When titanous chloride (TiCl3) in #15 is calculated with HSE06+D3(BJ) (remark: doubtful: the cells may differ in a second way, such as a distortion that only some of them made, so their differences needn't come from the stated change), the computed band gap is 1.84 eV.

When the (110) surface of Cu2HgGeS2Se2 in Fmm2 (11.2 Å film) is calculated with r²SCAN, the computed band gap is 0.00 eV.